First-principles data

crystal; space group; case; theory; result
Y2Cu(SO4)2(TeO3)2; P-1, triclinic; at 600 K; r2SCAN meta-GGA; "median free path (heat carriers) 6.6 nm; median speed (heat carriers) 2.5 km/s; median lifetime (heat carriers) 2.5 ps"
Cs3Tl2Cl9; R-3c; -; r²SCAN+rVV10; "nearest neighbours (Tl–Cl) 2.51 Å; nearest neighbours (Cs–Cl) 3.61 Å"
YNiAl4Ge2; R-3m; -; r2SCAN meta-GGA; "electron phonon coupling lambda 0.18; three lowest branches share of lambda 13 %; superconducting temperature 0.00 K; superconducting temperature anisotropic 0.00 K; Sommerfeld coefficient with phonon enhancement 3.3 mJ/(K² mol of formula units); states of both spins at Fermi level 0.15 per eV per atom"
C12H6N2O4Pb; Pmn21; -; r²SCAN and r²SCAN+rVV10; "refractive indices for light polarised (along a) 2.256; refractive indices for light polarised (along b) 1.647; refractive indices for light polarised (along c) 1.823"